Simulation summary

Q: What does DFT-PBE give for orthorhombic ordered Mg0.25Cd0.25Zn0.5O [#38] (ε_[100] = +1%, uniaxial)?
A: The longest Zn bond length in the first coordination shell is 2.074 angstrom and the mean transverse strain ε_trans is -0.427 %.

Q: What does DFT-PBE give for orthorhombic InZn8Y2Na [#25] (ε_[001] = +1.6%, uniaxial)?
A: The longest Zn bond length in the first coordination shell is 3.279 angstrom and the mean transverse strain ε_trans is -0.482 %.

Task: estimate the DFT-PBE result for orthorhombic ordered Mg0.75Zn0.25O [#65] (ε_[100] = +1.5%, uniaxial).
Answer: longest Zn bond length in the first coordination shell 2.183 angstrom and mean transverse strain ε_trans -0.336 %

Task: estimate the DFT-PBEsol result for MgZnO2 [Pmn21] (+2% biaxial strain in the (001) plane).
Answer: longest Zn bond length in the first coordination shell 2.004 angstrom and out-of-plane strain normal to (001) -2.462 %